Calculated properties

Formula	Symmetry	Case	Theory	Cell volume per atom [A^3/atom]
TaNbO5	P21/m	+2.4% uniaxial strain along [010]	DFT (PBE)	14.4
SiGe3O8	Immm	-	DFT (PBE)	9.3